Computed values

Cd incorporated on the In sublattice (Cd_In) in φ-AgIn2 (doped with 25% cadmium) was studied in DFT-PBE, where its density of states within about 0.4 eV of the Fermi level equals 0.398 states/eV per atom.
A sheet of NbS2 (niobium(IV) sulfide) was studied in DFT-PBEsol, where its density of states within about 0.4 eV of the Fermi level equals 0.503 states/eV per atom.